| Crystal | Symmetry | Theory | Remark | Electron effective mass [m_0] |
|---|---|---|---|---|
| Ga2AlP2As | Cm | GGA-PBEsol | doubtful | 0.38 |
| Na3Li3TePo2 | Imm2 | TASK | - | 0.26 |
| ordered Rb0.8Li0.2I | R-3m | r²SCAN | - | 0.34 |
| ScGaAlN3 | I4mm | r²SCAN | doubtful | 0.31 |
| K2CaI4 | C2/m | r²SCAN | doubtful | 0.75 |
| RbMgZnBO3Br2 | R3 | r²SCAN | - | 0.45 |
| InGaBAlAs4 | Pm | HSE12s | - | 0.09 |
| Sr2AgO2I | R-3m | WC | - | 0.54 |
| RbSr2O6At | R-3 | LDA | - | 0.64 |
| LuZnPO | R-3m | GGA-PBEsol | - | 0.32 |
| ScInAlN3 | P3m1 | LDA | - | 0.52 |
| K2LuAlO4 | P2/m | optB88-vdW | - | 0.38 |